Simulation summary

crystal  system  functional  remark  initial-state O 1s core-level shift (CLS) from the mean O binding energy in the defect-free film [eV]  ΔE$_B$(O 1s, initial state) with respect to the same site in the defect-free cell [eV]
InGaZnO$_4$ in a low-density amorphous state at 5.24 g/cm³  O atom (bonded to 1 Ga and 2 Zn; 2.76 Å from the defect) at interstitial H (charge +1; as a hydroxyl; nearest metals Ga at 2.5 Å, Zn at 2.7 Å, In at 2.9 Å, Ga at 3.0 Å and In at 3.0 Å)  DFT (r2SCAN)  not checked against measurements; a learned potential made the glass; without the cell's charged background, about 0.2 eV higher per unit of positive charge; with the core hole its sign may differ  -0.02  0.13